r²SCAN shifted to the HSE06 gap gives monoclinic Ba2PuO2(AsO4)2 [C2/m] an optical absorption edge at 1 μm⁻¹ (direct transitions only) of 3.55 eV, a calculated absorption threshold measured from the band-gap energy of 0.10 eV, an optical absorption edge at 10 μm⁻¹ (direct transitions only) of 5.27 eV, a direct-transition absorption coefficient α(589 nm) of 0.00 per μm and an ideal solar cell efficiency for a 0.5 μm thick absorber with direct absorption only of 0.5 %.
r²SCAN shifted to the HSE06 gap + SOC gives K2PbCdCl6 [P4mm] an optical absorption edge at 1 μm⁻¹ (direct transitions only) of 3.30 eV, a calculated absorption threshold measured from the band-gap energy of 0.24 eV, an optical absorption edge at 10 μm⁻¹ (direct transitions only) of 3.40 eV, a direct-transition absorption coefficient α(589 nm) of 0.00 per μm and an ideal solar cell efficiency for a 0.5 μm thick absorber with direct absorption only of 2.1 %.
r²SCAN+rVV10 shifted to the HSE06 gap predicts that monoclinic cesium silver chloride (Cs6AgCl5) [C2/m] has an optical absorption edge at 1 μm⁻¹ (direct transitions only) of 3.22 eV, a calculated absorption threshold measured from the band-gap energy of 0.04 eV, an optical absorption edge at 10 μm⁻¹ (direct transitions only) of 3.31 eV, a direct-transition absorption coefficient α(589 nm) of 0.00 per μm and an ideal solar cell efficiency for a 0.5 μm thick absorber with direct absorption only of 2.7 %.
r²SCAN+rVV10 shifted to the HSE06 gap gives monoclinic C14H14Cl2N4Zn [P21] an optical absorption edge at 1 μm⁻¹ (direct transitions only) of 5.29 eV, a calculated absorption threshold measured from the band-gap energy of 0.01 eV, an optical absorption edge at 10 μm⁻¹ (direct transitions only) of 5.39 eV, a direct-transition absorption coefficient α(589 nm) of 0.00 per μm and an ideal solar cell efficiency for a 0.5 μm thick absorber with direct absorption only of 0.0 %.
r²SCAN shifted to the HSE06 gap predicts that triclinic silver palladium tin fluoride (Ag2PdSnF8) [P-1] has an optical absorption edge at 1 μm⁻¹ (direct transitions only) of 3.03 eV, a calculated absorption threshold measured from the band-gap energy of 0.05 eV, an optical absorption edge at 10 μm⁻¹ (direct transitions only) of 3.51 eV, a direct-transition absorption coefficient α(589 nm) of 0.00 per μm and an ideal solar cell efficiency for a 0.5 μm thick absorber with direct absorption only of 4.1 %.
r²SCAN shifted to the HSE06 gap gives hexagonal barium manganese hydride (BaMnH9) [P63/mmc] an optical absorption edge at 1 μm⁻¹ (direct transitions only) of 4.59 eV, a calculated absorption threshold measured from the band-gap energy of 0.27 eV, an optical absorption edge at 10 μm⁻¹ (direct transitions only) of 4.83 eV, a direct-transition absorption coefficient α(589 nm) of 0.00 per μm and an ideal solar cell efficiency for a 0.5 μm thick absorber with direct absorption only of 0.0 %.
r²SCAN+rVV10 shifted to the HSE06 gap gives L-antimony(III) oxyfluoride an optical absorption edge at 1 μm⁻¹ (direct transitions only) of 4.62 eV, a calculated absorption threshold measured from the band-gap energy of 0.44 eV, an optical absorption edge at 10 μm⁻¹ (direct transitions only) of 5.14 eV, a direct-transition absorption coefficient α(589 nm) of 0.00 per μm and an ideal solar cell efficiency for a 0.5 μm thick absorber with direct absorption only of 0.0 %.
r²SCAN+rVV10 shifted to the HSE06 gap gives monoclinic rubidium thallium mercury bromide (RbTlHgBr4) [P21/m] an optical absorption edge at 1 μm⁻¹ (direct transitions only) of 3.65 eV, a calculated absorption threshold measured from the band-gap energy of 0.09 eV, an optical absorption edge at 10 μm⁻¹ (direct transitions only) of 3.78 eV, a direct-transition absorption coefficient α(589 nm) of 0.00 per μm and an ideal solar cell efficiency for a 0.5 μm thick absorber with direct absorption only of 0.7 %.
r²SCAN shifted to the HSE06 gap gives tetragonal magnesium thioaluminate [I-4] an optical absorption edge at 1 μm⁻¹ (direct transitions only) of 4.97 eV, a calculated absorption threshold measured from the band-gap energy of 0.52 eV, an optical absorption edge at 10 μm⁻¹ (direct transitions only) of 5.44 eV, a direct-transition absorption coefficient α(589 nm) of 0.00 per μm and an ideal solar cell efficiency for a 0.5 μm thick absorber with direct absorption only of 0.0 %.
r²SCAN shifted to the HSE06 gap predicts that monoclinic NpO(AsO4) [C2/c] has an optical absorption edge at 1 μm⁻¹ (direct transitions only) of 3.42 eV, a calculated absorption threshold measured from the band-gap energy of 0.12 eV, an optical absorption edge at 10 μm⁻¹ (direct transitions only) of 4.95 eV, a direct-transition absorption coefficient α(589 nm) of 0.00 per μm and an ideal solar cell efficiency for a 0.5 μm thick absorber with direct absorption only of 1.4 %.
r²SCAN+U+rVV10 shifted to the HSE06 gap predicts that trigonal CsCoSbCl6 [P312] has an optical absorption edge at 1 μm⁻¹ (direct transitions only) of 3.48 eV, a calculated absorption threshold measured from the band-gap energy of 0.00 eV, an optical absorption edge at 10 μm⁻¹ (direct transitions only) of 3.49 eV, a direct-transition absorption coefficient α(589 nm) of 0.00 per μm and an ideal solar cell efficiency for a 0.5 μm thick absorber with direct absorption only of 0.9 %.
r²SCAN+rVV10 shifted to the HSE06 gap gives monoclinic thallium yttrium neptunium chloride (Tl2YNpCl8) [P2/m] an optical absorption edge at 1 μm⁻¹ (direct transitions only) of 3.69 eV, a calculated absorption threshold measured from the band-gap energy of 0.35 eV, an optical absorption edge at 10 μm⁻¹ (direct transitions only) of 6.08 eV, a direct-transition absorption coefficient α(589 nm) of 0.00 per μm and an ideal solar cell efficiency for a 0.5 μm thick absorber with direct absorption only of 0.7 %.
r²SCAN shifted to the HSE06 gap predicts that PrSbO4 [P21/c] (remark: 4f levels left out) has an optical absorption edge at 1 μm⁻¹ (direct transitions only) of 4.36 eV, a calculated absorption threshold measured from the band-gap energy of 0.28 eV, an optical absorption edge at 10 μm⁻¹ (direct transitions only) of 5.12 eV, a direct-transition absorption coefficient α(589 nm) of 0.00 per μm and an ideal solar cell efficiency for a 0.5 μm thick absorber with direct absorption only of 0.0 %.
r²SCAN+U shifted to the HSE06 gap predicts that Pb2V3O9 [Cc] has an optical absorption edge at 1 μm⁻¹ (direct transitions only) of 3.69 eV, a calculated absorption threshold measured from the band-gap energy of 0.73 eV, an optical absorption edge at 10 μm⁻¹ (direct transitions only) of 4.25 eV, a direct-transition absorption coefficient α(589 nm) of 0.00 per μm and an ideal solar cell efficiency for a 0.5 μm thick absorber with direct absorption only of 1.4 %.
r²SCAN+rVV10 shifted to the HSE06 gap predicts that monoclinic GaGeBr5 [Cc] has an optical absorption edge at 1 μm⁻¹ (direct transitions only) of 3.29 eV, a calculated absorption threshold measured from the band-gap energy of 0.10 eV, an optical absorption edge at 10 μm⁻¹ (direct transitions only) of 3.71 eV, a direct-transition absorption coefficient α(589 nm) of 0.00 per μm and an ideal solar cell efficiency for a 0.5 μm thick absorber with direct absorption only of 2.2 %.
r²SCAN shifted to the HSE06 gap predicts that monoclinic lithium aluminum ruthenium oxide (Li4AlRuO6) [C2] has an optical absorption edge at 1 μm⁻¹ (direct transitions only) of 2.93 eV, a calculated absorption threshold measured from the band-gap energy of 0.10 eV, an optical absorption edge at 10 μm⁻¹ (direct transitions only) of 3.12 eV, a direct-transition absorption coefficient α(589 nm) of 0.00 per μm and an ideal solar cell efficiency for a 0.5 μm thick absorber with direct absorption only of 5.2 %.